First-principles data

According to HISS, extra O atom at an interstitial site near the amorphous HfO$_2$/amorphous In$_2$O$_3$ interface (at a depth of 5.0 Å in amorphous In$_2$O$_3$ from interface 2, bonded to 2 In + 1 O for q = +2 and to 3 In for q = -2) (remark: one site in one model; one charge is only metastable; the glass itself may hold the carrier; includes a wider rearrangement of the stack; the defect moves or rebonds away from this site; not converged with the cell's size; the same calculation in HSE06 missed its lab check) has a 0/-1 trap level above the valence band edge of amorphous In$_2$O$_3$ of 3.12 eV.